compound	symmetry	system	observed	method	remark	result
BiSbSe2Te	R3m	-	-	r2SCAN+D3(BJ)	-	heat of formation -0.27 eV atom⁻¹
tetragonal CsTlClI(110) surface	P4mm, #99	thickness t = 14.1 Å	-	DFT (PBEsol)	-	calculated energy gap 3.06 eV
KRb3Ni2O4	Amm2	-	-	r2SCAN meta-GGA	doubtful	direction-averaged hole mass mh (harmonic mean) 1.949 m_0
HfMoSi	Pnma	(001) surface, 12.3 Å film	-	DFT (PBE)	-	calculated energy gap 0.00 eV
InGaAlN3	P21	(100) surface, 9.8 Å film	-	PBE0@PBE	-	calculated energy gap 3.20 eV
GeYSbTe4	-	neutral antimony-site vacancy (V_Sb) in a sheet, 28-atom supercell	-	DFT-LDA	doubtful	vacuum work function 5.49 eV
zinc blende SnC(110) surface	F-43m, #216	d_slab = 7.2 Å, hydrogen termination	-	DFT (PBE)	-	IP 4.61 eV
orthorhombic hafnium aluminum titanium carbide Hf2AlTiC4	Pmmm, #47	-	-	MS2	-	density of states within about 0.4 eV of the Fermi energy 0.275 states/eV per atom
monoclinic yttrium scandium aluminum nitride YSc2Al2N5	C2/m, #12	neutral interstitial hydrogen atom (H_i), 30-atom supercell	-	DFT (PBE)	doubtful	net spin magnetic moment per cell 0.990 μ_B
rhombohedral strontium calcium chloride SrCaCl4	R-3m, #166	-	-	MACE-MPA-0 (machine-learned potential)	-	volume per atom 27.4 Å³ per atom
Sr2TiSnO6	I4/m	-	-	rigid-ion Morse (force field)	doubtful	volume per atom 12.7 Å³ per atom
chalcopyrite-type ZnSiP2	-	-	band gap 2.2 eV (approximate value)	HSE06 hybrid DFT	-	calculated widest gap in the density of states around EF 2.031 eV; calculated electronic gap between occupied and empty levels 2.031 eV